the splitting of surface-bound Al(C2H5)(acac) into Al(C2H5) and acac adsorbates on the Al3Sc(111) surface terminated by aluminum and scandium (acac: acetylacetonate) was studied in rev-vdW-DF2 (remark: the saddle has no imaginary mode on a rigid slab), where its breaking Al-C bond distance at the TS equals 3.34 Å and its E_ZPE(TS) − E_ZPE(IS) equals -0.05 eV.

Within rev-vdW-DF2, AlH(CH2CHCH2)* → AlH* + CH2CHCH2* on Al/Co-terminated CoAl(110) (remark: the barrier may be too low, as DFT didn't follow the whole path) is found to have a breaking Al-C bond distance at the TS of 3.05 Å, a magnitude of the TS imaginary frequency with the slab atoms held fixed of 102 cm⁻¹, a net atomic Bader charges summed over the adsorbate in the transition state of 0.00 e and an E_ZPE(TS) − E_ZPE(IS) of -0.02 eV.